WC gives an isolated sheet of magnesium chloride (MgCl₂) (-0.5% equibiaxial in-plane strain) an ionization energy of 8.26 eV.
HSEsol predicts that an isolated sheet of vanadium(III) oxychloride (VOCl) (remark: doubtful: this k-mesh is coarse for a metal) has an ionization energy of 7.16 eV.
WC gives an isolated sheet of SnCdSeTe (remark: doubtful) an ionization energy of 4.86 eV.
r2SCAN meta-GGA predicts that a sheet of Ge3S4Se2 (on the lattice of Sn3S4Se2) has an ionization energy of 6.64 eV.
WC gives an isolated sheet of Cd₂SSe (remark: doubtful) an ionization energy of 4.74 eV.
r2SCAN meta-GGA gives an isolated sheet of titanium disulfide (TiS₂) an ionization energy of 6.11 eV.
DFT-LDA gives an isolated sheet of tin dioxide (SnO₂) an ionization energy of 8.69 eV.
HSE06@PBE predicts that an isolated sheet of zirconium disulfide (ZrS₂) (cell parameters taken from SnS₂) has an ionization energy of 6.99 eV.
WC gives an isolated sheet of Sn₅CdO₆ (-1.6% equibiaxial in-plane strain) (remark: doubtful) an ionization energy of 4.68 eV.
PBEsol+U gives an isolated sheet of americium oxybromide (AmOBr) (+1.5% equibiaxial in-plane strain) an ionization energy of 6.58 eV.
HSE06 hybrid DFT predicts that an isolated sheet of ScTeCl (remark: doubtful) has an ionization energy of 5.99 eV.
r2SCAN meta-GGA predicts that an isolated sheet of BiSb₃SeTe₅ (uniaxial strain εyy = +4%, y in-plane and ⊥ shortest lattice vector) (remark: doubtful) has an ionization energy of 5.20 eV.
DFT (PBEsol) predicts that an isolated sheet of GeBiSbTe₄ (+3.6% equibiaxial in-plane strain) (remark: doubtful) has an ionization energy of 5.39 eV.
DFT-LDA predicts that an isolated sheet of antimony trisulfide (Sb₂S₃) (uniaxial strain of -1.6% parallel to the shortest primitive vector) has an ionization energy of 5.58 eV.
r2SCAN meta-GGA gives an isolated sheet of CrAsS₄ (cell parameters taken from CrPS₄) an ionization energy of 6.04 eV.
mTASK gives an isolated sheet of ScGeBiTe₄ (remark: doubtful) an ionization energy of 5.99 eV.
DFT (PBEsol) predicts that a sheet of CrOCl (+0.5% uniaxial strain in its plane, at right angles to a shortest lattice vector) has an ionization energy of 5.58 eV.
EV93 predicts that a sheet of GdI3 has an ionization energy of 5.48 eV.
MS2 gives a sheet of Cu2BrI (remark: doubtful) an ionization energy of 5.11 eV.
DFT (PBEsol) predicts that an isolated sheet of SnGeS₂Se₂ has an ionization energy of 6.03 eV.
SCAN predicts that a sheet of SnGeS3 has an ionization energy of 6.01 eV.
r2SCAN+rVV10 predicts that an isolated sheet of SnSeTe (+3% equibiaxial in-plane strain) has an ionization energy of 5.99 eV.
WC gives an isolated sheet of Ga₂InTeSe₂ (remark: doubtful) an ionization energy of 5.20 eV.
WC gives a sheet of InBr3 an ionization energy of 7.33 eV.
rVV10 gives an isolated sheet of C₃NH₅Cl an ionization energy of 6.84 eV.
HSE06 hybrid DFT predicts that an isolated sheet of MoWS₄ has an ionization energy of 6.26 eV.
r2SCAN+D3(BJ) predicts that a sheet of TiSn3Se8 (+1.5% uniaxial strain in its plane, at right angles to a shortest lattice vector, other dimensions held) has an ionization energy of 6.07 eV.
HSE12 gives an isolated sheet of Sn₂SeTe (+2.4% equibiaxial in-plane strain) an ionization energy of 4.66 eV.
HSEsol predicts that a sheet of Ge2S3Se (on the lattice of Sn2S3Se) has an ionization energy of 7.10 eV.
WC predicts that a sheet of WMoS3Se (-2% uniaxial strain in its plane, at right angles to a shortest lattice vector) (remark: doubtful) has an ionization energy of 5.88 eV.
r2SCAN meta-GGA gives an isolated sheet of In₂Sb₂STe₅ an ionization energy of 5.04 eV.
r2SCAN meta-GGA predicts that an isolated sheet of Zr₄Se₃Te₅ has an ionization energy of 4.98 eV.